Calculated properties

Zn4Be3Ge3O13 (space group P-43n), (211) surface by r2SCAN → γ_surf 0.99 J/m2
rhombohedral Na6LaBi3 (space group R-3m, #166), (10-17) surface by r2SCAN → γ_surf 0.42 J/m2
monoclinic Y2PtO5 (space group C2/m, #12), (20-1) surface by PBEsol → γ_surf 1.29 J/m2
monoclinic Ac2Be2O5 (space group C2/c, #15), (11-1) surface, alternate slab termination by r2SCAN → γ_surf 1.39 J/m2
tetragonal Ca3MgS4 (space group P4/mmm, #123), (110) surface by r2SCAN → γ_surf 0.45 J/m2
monoclinic RbTlZnSiTe4 (space group C2/c, #15), (110) surface by r2SCAN → γ_surf 0.15 J/m2
cuprite (Cu2O), (211) surface by r2SCAN+rVV10 (remark: may be polar) → γ_surf 1.31 J/m2
orthorhombic VSi2 (space group Ccce, #68), (112) surface by r2SCAN → γ_surf 2.10 J/m2
trigonal Pt2Se3S (space group P-3m1, #164), (01-13) surface by r2SCAN+rVV10 → γ_surf 1.06 J/m2
cubic RhInP (space group F-43m, #216), (210) surface by r2SCAN (remark: perhaps lowered by a distortion) → γ_surf 0.24 J/m2
cubic ScIr3B (space group Pm-3m, #221), (111) surface by r2SCAN+rVV10 → γ_surf 2.48 J/m2
tetragonal Ba3SrSc2Ta2O12 (space group P42/mcm, #132), (102) surface by r2SCAN → γ_surf 1.37 J/m2
orthorhombic CdSb2Se2S2 (space group Pnma, #62), (102) surface by r2SCAN+D4 → γ_surf 0.32 J/m2
orthorhombic NaLiMg2Al(PO4)3 (space group Iba2, #45), (010) surface by r2SCAN → γ_surf 1.60 J/m2
hexagonal MgTe (space group P63/mmc, #194), (10-12) surface by r2SCAN+rVV10 → γ_surf 0.57 J/m2
trigonal Tc2Os3C (space group P-3m1, #164), (01-11) surface by r2SCAN → γ_surf 3.59 J/m2
orthorhombic TiRuO4 (space group Cmmm, #65), (100) surface by r2SCAN → γ_surf 0.88 J/m2
cubic La3In5O12 (space group Ia-3d, #230), (100) surface by r2SCAN (remark: may be polar) → γ_surf 1.30 J/m2
orthorhombic Zr9S (space group Fddd, #70), (010) surface by r2SCAN → γ_surf 1.54 J/m2
trigonal Be13SnTe14 (space group P3m1, #156), (0001) surface by r2SCAN+rVV10 → γ_surf 0.28 J/m2
tetragonal Y4InAlSi4 (space group P4/m, #83), (210) surface by r2SCAN → γ_surf 1.06 J/m2
orthorhombic ZrGe (space group Pnma, #62), (211) surface by r2SCAN → γ_surf 1.49 J/m2
orthorhombic Pr4TmPb3Ge (space group Cmc21, #36), (100) surface by r2SCAN → γ_surf 0.80 J/m2
CoAsTe (space group P213), (211) surface, no spin by r2SCAN (remark: may be polar) → γ_surf 1.04 J/m2